DFT results

a free-standing (111) film of 6 cation layers cut from polar orthorhombic (Pca21) Hf0.5Zr0.5O2 (polar axis c, Hf and Zr in alternate planes, 1×2 cell, with 2 × (OH⁻ added on the positive face and H⁺ added on the negative face), doped with 2 La for Hf and 1 O vacancy per 91 Å² cell, dopants in the outermost cation layer at the polarization's positive face) was studied in r2SCAN+rVV10 (remark: not checked against measurements; includes a lasting rearrangement of the host), where its mean effective coordination number of La equals 6.1, its mean bond length of La equals 2.439 Å, its mean Bader charge of La equals 2.19 e, its shortest distance from La to La equals 7.25 Å, its shortest distance from La to O vacancy equals 3.34 Å and its mean change in the bond vectors far from the dopants equals 0.00 Å.